Crystal, Symmetry, Case, Theory, Calculated band gap [eV]
tetralithium orthosilicate, Cmcm, -, vdW-DF-cx, 5.42
β′-RuNb, -, -1% [110] uniaxial strain, r2SCAN, 0.00
HfSi5N8, R-3m, constrained to the GeSi5N8 lattice, HSE06@PBE, 3.20
In3GaPSb2As, Pm, -, HSE06, 0.46